Zn3La2Ca2 (space group R-3m, No. 166) by DFT (r2SCAN) -> interband ε2 (0.5 eV) 83, interband ε2 (0.75 eV) 42, interband ε2 (1 eV) 24, interband ε2 (1.25 eV) 23, interband ε2 (1.5 eV) 19, interband ε2 (2 eV) 18
Y2TiInN (space group P4/mmm) by DFT (r2SCAN) -> colour CIELAB (L*) 74, colour CIELAB (a*) 3, colour CIELAB (b*) 2, colour CIELAB (C*) 3
Zn2GaAl3 (space group P63/mmc) by DFT (r2SCAN) -> electrons per atom (filled shells, Zn 3d) 9.9, band centre from the Fermi level (filled shells, Zn 3d) -7.97 eV, electrons per atom (filled shells, Ga 4s) 1.2, band centre from the Fermi level (filled shells, Ga 4s) -5.58 eV, electrons per atom (filled shells, Ga 4p) 2.0, band centre from the Fermi level (filled shells, Ga 4p) -4.72 eV
Nb2HfTe4Se2 (space group P3m1, No. 156) by r2SCAN+rVV10 -> states at the Fermi level per eV per atom of its element (Hf 5d) 0.56, states at the Fermi level per eV per atom of its element (Nb 4d) 0.44, states at the Fermi level per eV per atom of its element (Te 5s) 0.004, states at the Fermi level per eV per atom of its element (Te 5p) 0.077, states at the Fermi level per eV per atom of its element (Se 4p) 0.069